Task: estimate the r2SCAN-D4//ωB97X-D3(BJ) result for the electron-induced heterolytic cleavage SiH2FCl → SiH2F⁺ + Cl⁻ in the gas phase (remark: not checked against measurements).
Answer: thermochemical threshold energy at 0 K 9.48 eV

Q: What does HSE06 on r2SCAN geometries give for an H atom (neighbours Ga at 1.64 Å (which has 3 O), Ga at 1.94 Å (4 O); nearest O at 2.60 and 2.78 Å) at an O vacancy holding one H (charge +1; as H on metal; the missing O was bonded to 2 Ga and 1 Zn; nearest metals Ga at 1.9 Å, Ga at 2.0 Å, Ga at 3.2 Å, Ga at 3.3 Å and Zn at 3.5 Å) in amorphous GaZnO_x (Ga/Zn = 5/1) (remark: such values missed their lab check, which had only other elements; a learned potential made the glass)?
A: The quadrupole coupling C_Q of ²H is 0.073 MHz and the field-gradient asymmetry η is 0.14.